With DFT-r2SCAN, we obtain for Sr2Cu2Ga3 (C2/m, monoclinic) a principal EFG component V_zz at the Sr site of -4.03 ×10²¹ V/m², a η_Q(Sr) of 0.38, a magnitude of e²qQ/h at the Sr site of 29.7 MHz, a highest zero-field quadrupole resonance frequency of the Sr nuclei of 4.90 MHz, a principal EFG component V_zz at the Cu site of 5.08 ×10²¹ V/m² and a η_Q(Cu) of 0.39.
Calculations on NaTl2GaF6 (Fm-3m, cubic) with DFT-r2SCAN yield a principal EFG component V_zz at the Na site of 0.00 ×10²¹ V/m², a principal EFG component V_zz at the Tl site of 0.00 ×10²¹ V/m², a principal EFG component V_zz at the Ga site of 0.00 ×10²¹ V/m², a principal EFG component V_zz at the F site of 8.05 ×10²¹ V/m² and a η_Q(F) of 0.00.
With DFT-r2SCAN, we obtain for CoNi2Rh9 (P4/mmm, tetragonal) a principal EFG component V_zz at the Co site of 3.44 ×10²¹ V/m², a η_Q(Co) of 0.00, a magnitude of e²qQ/h at the Co site of 35.0 MHz, a highest zero-field quadrupole resonance frequency of the Co nuclei of 7.49 MHz and a principal EFG component V_zz at the Ni site of 0.03 ×10²¹ V/m².
With r2SCAN+rVV10, we obtain for Ba4PN (P2/m, monoclinic) a principal EFG component V_zz at the P site of 1.56 ×10²¹ V/m², a η_Q(P) of 0.89, a principal EFG component V_zz at the N site of -0.61 ×10²¹ V/m², a η_Q(N) of 0.72, a magnitude of e²qQ/h at the N site of 0.302 MHz and a highest zero-field quadrupole resonance frequency of the N nuclei of 0.280 MHz.